Computed values

the reaction CHCHC* → CHC* + CH* on Si-terminated tetragonal MoSi2(112) / rev-vdW-DF2 (remark: this method missed its lab check; a much lower path may exist) / activation barrier from the adsorbed reactant: 2.35 eV
CoCl$_{2}$(10$\bar{1}$4), reaction Co* + 2 Cl* + HI(g) → Co vacancy + CoClI(g) + HCl(g) at a top Co atom (originally bonded to 5 Cl), in-plane supercell area: 1.49 nm2 / ωB97M-V//r2SCAN+rVV10 (remark: r2SCAN+rVV10 missed its lab check on which materials etch) / overall reaction energy per atom removed: 2.95 eV